Simulation summary

| Formula | Space group | System | Method | Density of states within about 0.4 eV of the Fermi level [states/eV per atom] |
|---|---|---|---|---|
| Pd$_2$CuAs (palladium copper arsenide) | Fm-3m | Ni dopant on a Cu site, 1 in 8 | BEEF-vdW | 0.473 |
| intermetallic Y$_2$Au$_4$Zn$_5$ | Fmmm | neutral Au on the Zn site (site 3 of 3), 33-atom cell | r²SCAN+SOC | 0.347 |
| intermetallic BaCa$_3$Pd$_8$ | P3m1 | Y dopant on a Ca site (next to 4 Ca and 12 Pd), 1 in 9 | r²SCAN | 0.363 |
| In$_3$Te$_4$ (indium telluride) | R-3m | S dopant on a Te site (3-fold site), 1 in 16 | HSE06+D3(BJ) | 0.193 |
| Cu$_2$HgGeSe$_2$Te$_2$ | C2 | I dopant on a Te site, 1 in 8 | HSE06 | 0.103 |
| Ti$_3$GaC (titanium gallium carbide) | R-3m | Al dopant on a Ga site, 1 in 7 | LDA | 0.691 |
| Sr$_3$Al$_2$SnO$_9$ (strontium aluminum tin oxide) | P-3m1 | - | HSEsol | 0.425 |
| intermetallic YAg$_4$Al$_8$ | C2/m | neutral Ag on the Al site (12-fold site), 26-atom cell | v2-sregTM | 0.276 |